Task: estimate the HSE06 on r²SCAN+rVV10 geometries result for a free-standing (011) slab of polar orthorhombic (Pca21) ZrO2 with 8 cation layers ([001] polar axis, nitrogen replacing surface oxygen, 1 × (2 N for 3 O) per face per 38 Å²) (remark: not checked against measurements).
Answer: difference in vacuum energy level, positively poled face minus negatively poled face -0.63 eV